Pb₃SnCd₂Te₆ [P3̄m1, trigonal], ordered, space group P3̄m1, 0% unlike pairs by MACE-MPA-0 (machine-learned potential) → energy relative to the P3m1 order -0.523 meV/atom
HfZr₃Pb₂As₂ [P3̄m1, trigonal], ordered, space group P3̄m1, 17% unlike pairs by HSEsol+SOC (remark: doubtful: it includes the strain energy of another functional's geometry) → energy relative to the P3m1 order 0.121 meV/atom
Nb₃TiSi₂Sn₂ [P6̄m2, hexagonal] by AM05 (remark: doubtful: it includes the strain energy of another functional's geometry) → energy relative to the P3m1 order 0.378 meV/atom
Ti₃VC₂P₂ [P6̄m2, hexagonal], ordered, space group P6̄m2, 15% unlike pairs by TM (remark: doubtful: it includes the strain energy of another functional's geometry) → energy relative to the P3m1 order 4.503 meV/atom
Hf₃ZrC₂S₂ [P3̄m1, trigonal] by vdW-DF-cx (remark: doubtful: it includes the strain energy of another functional's geometry) → energy relative to the P3m1 order -0.026 meV/atom
ScHf3C2Te2 [P-3m1], P-3m1 order with 17% unlike pairs by rMS-RPBEl (remark: doubtful: it includes the strain energy of another functional's geometry) → energy relative to the P3m1 order 0.098 meV/atom
WSSe [P6̄m2, hexagonal], ordered, space group P6̄m2, 7% unlike pairs by r2SCAN+D3(BJ) → energy relative to the P3m1 order 0.798 meV/atom
Au2SnBi [P-6m2], P-6m2 order with 50% unlike pairs by HSE06 (remark: doubtful: it includes the strain energy of another functional's geometry) → energy relative to the P3m1 order 1.146 meV/atom
Ti₃VAl₂N₂ [P6̄m2, hexagonal] by rSCAN (remark: doubtful: it includes the strain energy of another functional's geometry) → energy relative to the P3m1 order 0.020 meV/atom
Zr3TiSb4 [P-6m2], P-6m2 order with 50% unlike pairs by r2SCAN+SOC (remark: doubtful: it includes the strain energy of another functional's geometry) → energy relative to the P3m1 order -0.016 meV/atom
Ga₂SbAs [Pmn2₁, orthorhombic] by PBEsol → energy relative to the P3m1 order -10.16 meV/atom